When AgLiK$_2$F$_6$ (#225) is calculated with r²SCAN, the mean atomic volume is 13.6 Å^3/atom.